| formula | symmetry | system | theory | remark | result |
|---|---|---|---|---|---|
| Ge₃Sb₂Se₂Te₄ | Cm | neutral Sb-on-Se antisite defect (site 1 of 2), supercell size: 33 atoms | r2SCAN+rVV10 | - | average displacement of first-nearest-neighbor atoms away from the defect site 0.026 angstrom; largest displacement magnitude among host-lattice atoms 0.062 angstrom |
| Zn₃Al₂Sn₃N₈ | P4̄ | Ge-for-Al substitution (site 2 of 2), on 1 of 4 sublattice sites | r2SCAN+D3(BJ)-ATM | - | energy of substitution 2.94 eV |
| MgZr₄Rh₅ | P4/mmm | - | SevenNet-0 (machine-learned potential) | doubtful: it relaxed to a cell whose proportions differ from the given one's by over 8% | volume 17.9 Å3/atom |
| Sc₂HfRu₃(1 0 1) surface | P4/mmm | 12.1-Å-thick slab | DFT-PBEsol | - | DOS near E_F (about ±0.2 eV) 0.715 states/eV per atom |
| Ni₅Cu₄(0 0 1) surface | I4/mmm | 5.2-Å-thick slab | PBEsol+DMFT | - | maximum long-time d-shell magnetic moment in the paramagnetic phase 0.687 μB; largest instantaneous d-shell magnetic moment 1.025 μB; quasiparticle mass enhancement 4.446 |
| TiS | P-6m2 | Te substituting for S, 1 in 27 | DFT-r2SCAN | - | DOS near E_F (about ±0.4 eV) 0.288 states/eV per atom |
| AgCu₂(1 1 0) surface | I4/mmm | 3.8-Å-thick slab | mBEEF | - | DOS near E_F (about ±0.2 eV) 0.321 states/eV per atom |
| Ga3Al4P6As | R3m | neutral Cu interstitial, 56-atom cell, from the pure elements | DFT-PBEsol | - | formation energy 1.58 eV |